First-principles data

Gd2CaPo4 (P2/m)
functional: r²SCAN+rVV10
formation energy: -1.39 eV atom⁻¹

SrCoS2O8 (R-3)
functional: r²SCAN+U
formation energy: -2.01 eV atom⁻¹

SnSc6As2Se3 (C2/m)
functional: r2SCAN
formation energy: -1.57 eV atom⁻¹

Cs3BiCl6 (C2/c)
functional: r²SCAN+rVV10
formation energy: -1.98 eV atom⁻¹

K3IBrCl (P21/m)
functional: r²SCAN+rVV10
formation energy: -1.96 eV atom⁻¹

Au8Al3 (R-3c)
functional: r2SCAN
formation energy: -0.27 eV atom⁻¹

Ba16Pt3Au5 (Cm)
functional: r2SCAN
formation energy: -0.63 eV atom⁻¹

CaAl2Si3O10 (Cc)
functional: r2SCAN
formation energy: -3.12 eV atom⁻¹

titanium niobium nickel silicide (TiNbNi2Si4) (P4mm)
functional: r2SCAN
formation energy: -0.58 eV atom⁻¹

Hf3TeBr7 (Cm)
functional: r²SCAN+rVV10
formation energy: -1.39 eV atom⁻¹

intermetallic La3Pd2In3 (C2/m)
functional: r2SCAN
formation energy: -0.77 eV atom⁻¹

rubidium thallium silver chloride (RbTlAg2Cl6) (R3)
functional: r²SCAN+rVV10
formation energy: -1.10 eV atom⁻¹

Ag2CuCdCl6 (P1)
functional: r2SCAN
formation energy: -0.85 eV atom⁻¹

C14H19ClO (P21/m)
functional: r²SCAN+rVV10
formation energy: -0.17 eV atom⁻¹

Ag2PbAuCl8 (P2/m)
functional: r²SCAN+rVV10
formation energy: -0.71 eV atom⁻¹

CeSbN (P4/nmm)
functional: r2SCAN
formation energy: -1.26 eV atom⁻¹